Simulation summary

DFT-PBE gives a C substitutional on N (next to 3 Al and 1 Sc) in AlN2Sc (space group P3m1, #156) (1 out of 18) a calculated largest gap near EF of 1.938 eV and a calculated energy separation between the highest filled and lowest empty states of 0.949 eV. In the lab, Cu (fcc, Fm-3m) shows a mean surface energy of 1.75 J/m². LDA (VWN) gives the (111) surface of Cu (space group Fm-3m) (4.1 Å film) (remark: doubtful: it includes the strain energy of another functional's geometry) a specific surface energy of 1.80 J m-2. PBEsol+D3 predicts that an isolated sheet of Ga2SeTe (space group R3m, #160) (layer count 1) (remark: doubtful) has an ionisation energy of 5.49 eV. DFT-PBEsol gives the (110) surface of NaNO2 (space group Imm2) (14.8 Å film) an E_vac − E_CBM of 3.26 eV. PET-MAD-S 1.6+D3(BJ) (machine-learned potential) predicts that a neutral Se interstitial in HfSnS2Se2 (space group P2/m) (24-atom cell, from the pure elements) has an E_f of 1.43 eV. DFT (LDA) predicts that the GeO4Sn(010) surface (space group Cmmm, #65) (13.3 Å thin film) (remark: doubtful: it includes the strain energy of another functional's geometry) has a specific surface energy of 1.34 J m-2. MACE-MPA-0 (machine-learned potential) predicts that the (11-20) surface of CoFe (space group R-3m) (5.1 Å film) has a specific surface energy of 2.27 J m-2. PBE0 predicts that LuSc3Ga2Al2O12 (space group R3) has a calculated band-gap energy of 6.81 eV. DFT-PBEsol gives the TiW4(110) surface (space group C2/m, #12) (8.4 Å thin film) a work function φ of 4.46 eV. DFT-PBEsol gives InN6Sc4Y (space group Cmmm, #65) a calculated largest gap near EF of 0.232 eV and a calculated energy separation between the highest filled and lowest empty states of 0.232 eV. DFT-PBEsol predicts that HfMoP2 (space group Imm2, #44) has a V/N of 15.8 Å³/atom. GLLB-SC predicts that an isolated sheet of HfSSe (space group C2/m, #12) (number of layers: 3) has a hole effective mass mh* harmonically averaged over directions of 0.226 m0. MS2 gives the N2SiTi(11-20) surface (space group R-3m, #166) (8.3 Å thin film) a work function φ of 4.27 eV. SevenNet-0 (machine-learned potential) gives a Sn substitutional on In (site 4 of 5) in AlIn5N6 (space group Cm, #8) (1 out of 15) a substitutional energy of 0.03 eV. DFT (LDA) gives an As substitutional on Si in B20 rhodium monosilicide (1 out of 16) (remark: doubtful: it includes the strain energy of another functional's geometry) a substitutional energy of 1.45 eV. DFT-PBEsol predicts that SnSi3O8 (space group Immm) has a calculated band-gap energy of 3.51 eV. BLYP predicts that an Au substitutional on Cd (next to 1 S and 3 Se) in Cd2S3SeZn2 (space group P3m1, #156) (1 out of 8) (remark: doubtful: the moment doesn't fit the electron count, so bands are partly filled on this k-mesh) has a total spin magnetic moment of the cell of 0.563 μ_B and a maximum local spin moment of 0.107 μ_B. DFT-r2SCAN gives Cd3S3SeZn (space group Amm2, #38) an isotropic aggregate VP of 4.237 km s⁻¹, a vt (polycrystal) of 1.997 km s⁻¹ and a Debye temperature (elastic) of 229.8 K. DFT-r2SCAN gives InTaO4 (indium orthotantalate) (space group Cmc21, #36) a density of 7.677 g/cc, an average nearest-neighbor distance ⟨dNN⟩ of 1.961 Å, a lattice parameter a of 3.643 Å, a b-axis length of 16.30 Å, a unit-cell edge length c of 5.241 Å and an average distance d_avg from In to the 7 nearest atoms of 2.332 Å. DFT (LDA) predicts that the beta-NaFeO2-type zinc germanium dinitride(100) surface (5.4 Å thin film) has an ionisation energy of 5.84 eV. DFT-PBEsol gives a neutral O vacancy (next to 2 Nb) in Pb2TiNbO6 (space group P4/mmm) (30-atom cell, from the pure elements) an E_f of 5.23 eV. vdW-DF gives Hg substituting for In in InGa3Se3S (space group P3m1) (1 in 4) a calculated largest gap near EF of 0.646 eV and a calculated energy separation between the highest filled and lowest empty states of 0.000 eV. DFT (LDA) predicts that the MoSi4W(100) surface (space group Cmmm, #65) (4.5 Å thin film) has a specific surface energy of 2.54 J m-2. PW91 predicts that a (11-20) slab of VSe (vanadium(II) selenide) (space group P63/mmc, #194) (5.5 Å thin film) (remark: not the ground state) has a D(E) averaged from about 0.4 eV below to about 0.4 eV above EF of 0.703 states/eV per atom, a near-EF spin polarization of 15.16 % and a maximum local spin moment of 1.547 μ_B. DFT (LDA) gives CoAl (cobalt monoaluminide) (space group P213, #198) a D(E) averaged from about 0.4 eV below to about 0.4 eV above EF of 0.903 states/eV per atom. DFT-PBE predicts that a sheet of InNbP2Br2 (remark: doubtful) has an E_vac − E_CBM of 5.51 eV. Experimentally, GaN (P63mc) has an ionisation energy of 7.5 eV (p-type; sum of electron affinity and band gap). DFT-r2SCAN gives the zincblende gallium(III) nitride(110) surface (9.5 Å thin film) an ionisation energy of 5.94 eV. SCAN gives the (11-20) surface of CsCrS2 (space group R-3m) (7.3 Å film) a magnetic moment of 0.75 μB/atom. DFT-PBEsol gives a neutral W vacancy defect in ReW3 (space group Pm-3n, #223) (Re-rich environment, 32 atoms per supercell) an E_f of 2.97 eV. DFT-PBE predicts that a neutral Y vacancy in Y2ScInN4 (space group I4/mmm) (32-atom cell, from the pure elements) has an E_f of 8.74 eV. DFT-PBE predicts that a C substitutional on N (site 3 of 5) in B6N5P (space group Cm, #8) (1 out of 15) has a lattice parameter a of 10.07 Å, a b-axis length of 2.628 Å, a unit-cell edge length c of 6.513 Å, a ⟨d⟩ from the doped site to its 4 NNs of 1.597 Å and a volumetric strain based on volume per atom of 0.211 %. DFT-r2SCAN predicts that the InKS2(11-20) surface (space group R-3m, #166) (5.9 Å thin film) has a specific surface energy of 0.44 J m-2.